{"formula": "monoclinic Li3GdI6(010)", "sg": "C2/m", "xc": "DFT (r2SCAN)", "surface energy [J/m^2]": 0.05}
{"formula": "orthorhombic Ni9Si(151)", "sg": "Cmmm", "xc": "DFT (r2SCAN)", "surface energy [J/m^2]": 2.05}
{"formula": "Laves phase Mg2Cu3Si(10-13)", "xc": "DFT (r2SCAN)", "surface energy [J/m^2]": 1.40}
{"formula": "rhombohedral Pt2BP7F24(02-21)", "sg": "R3m", "xc": "r2SCAN+rVV10", "surface energy [J/m^2]": 0.12}
{"formula": "orthorhombic Na2GaF5(100)", "sg": "Cmcm", "xc": "DFT (r2SCAN)", "surface energy [J/m^2]": 0.36}
{"formula": "hexagonal InTa3S6(0001)", "sg": "P-62m", "xc": "DFT (r2SCAN)", "surface energy [J/m^2]": 0.10}
{"formula": "cubic La3CBi(310)", "sg": "Pm-3m", "xc": "r2SCAN+rVV10", "remark": "perhaps lowered by a distortion", "surface energy [J/m^2]": 0.88}
{"formula": "tetragonal Mg8MoCd7Sn16As32(001)", "sg": "P-4", "xc": "r2SCAN+rVV10", "surface energy [J/m^2]": 0.81}
{"formula": "monoclinic As2P2S7(011)", "sg": "P2_1/c", "xc": "r2SCAN+rVV10", "surface energy [J/m^2]": 0.16}
{"formula": "rhombohedral Ba9Pd6O2(0001)", "sg": "R3", "xc": "DFT (r2SCAN)", "surface energy [J/m^2]": 0.49}
{"formula": "monoclinic Cs3Ga3Te2S4(010)", "sg": "C2/c", "xc": "DFT (r2SCAN)", "surface energy [J/m^2]": 0.09}
{"formula": "tetragonal CeHfO4(001)", "sg": "I4_1/a", "xc": "DFT (r2SCAN)", "surface energy [J/m^2]": 1.28}
{"formula": "tetragonal Y2BiO2(103)", "sg": "I4/mmm", "xc": "DFT (r2SCAN)", "surface energy [J/m^2]": 0.84}
{"formula": "MgGeV2O8", "sg": "P-4", "case": "(001) surface", "xc": "DFT (r2SCAN)", "remark": "may be polar", "surface energy [J/m^2]": 1.94}
{"formula": "rhombohedral Hf2MnAl3(11-23)", "sg": "R-3m", "xc": "DFT (r2SCAN)", "surface energy [J/m^2]": 1.93}
{"formula": "orthorhombic VSbO5(021)", "sg": "P2_12_12_1", "xc": "DFT (r2SCAN)", "surface energy [J/m^2]": 0.87}
{"formula": "LaIr", "sg": "I41md", "case": "(112) surface", "xc": "DFT (r2SCAN)", "remark": "perhaps lowered by a distortion", "surface energy [J/m^2]": 0.34}
{"formula": "monoclinic BaCO3", "sg": "P21/m", "case": "(110) surface", "xc": "r2SCAN+rVV10", "surface energy [J/m^2]": 0.47}
{"formula": "Sc2GaTe", "sg": "P63/mmc", "case": "(21-30) surface", "xc": "DFT (r2SCAN)", "surface energy [J/m^2]": 1.06}
{"formula": "orthorhombic Hf2N2Te(001)", "sg": "Immm", "xc": "DFT (r2SCAN)", "surface energy [J/m^2]": 0.57}
{"formula": "orthorhombic Be2PN3(100)", "sg": "Cmc2_1", "xc": "DFT (r2SCAN)", "surface energy [J/m^2]": 1.66}
{"formula": "orthorhombic Na2Li3Fe5O10(100)", "sg": "Pna2_1", "xc": "r2SCAN+U+rVV10", "surface energy [J/m^2]": 1.41}
{"formula": "orthorhombic Gd4Au2O9(011)", "sg": "Pbcn", "xc": "DFT (r2SCAN)", "surface energy [J/m^2]": 1.30}
{"formula": "Ba24HgHf5O34(O2)", "sg": "P1", "case": "(2-10) surface", "xc": "DFT (r2SCAN)", "remark": "may be polar", "surface energy [J/m^2]": 0.69}
{"formula": "cubic NaYPd6B(331)", "sg": "F-43m", "xc": "DFT (r2SCAN)", "surface energy [J/m^2]": 1.55}
{"formula": "triclinic Be2Sn3Se3S3Cl4(01-1)", "sg": "P-1", "xc": "DFT (r2SCAN)", "surface energy [J/m^2]": 0.20}
{"formula": "cubic Rh3PdIn4(211)", "sg": "Im-3m", "xc": "r2SCAN+rVV10", "surface energy [J/m^2]": 1.48}
{"formula": "rhombohedral SrW6O12(3-1-21)", "sg": "R-3", "xc": "DFT (r2SCAN)", "remark": "may be polar", "surface energy [J/m^2]": 0.99}
{"formula": "orthorhombic HfCoAs(210)", "sg": "Pnma", "case": "nonmagnetic calculation", "xc": "DFT (r2SCAN)", "surface energy [J/m^2]": 1.60}
{"formula": "triclinic Ca2Zr3O8(10-2)", "sg": "P-1", "xc": "DFT (r2SCAN)", "surface energy [J/m^2]": 1.13}
{"formula": "cubic Ti13Ni6Pt12N6(100)", "sg": "Pm-3m", "case": "same orientation, cut at a different position", "xc": "DFT (r2SCAN)", "surface energy [J/m^2]": 1.93}
{"formula": "tetragonal Zn5Sn2Si3N10(310)", "sg": "I-4", "xc": "r2SCAN+rVV10", "surface energy [J/m^2]": 2.22}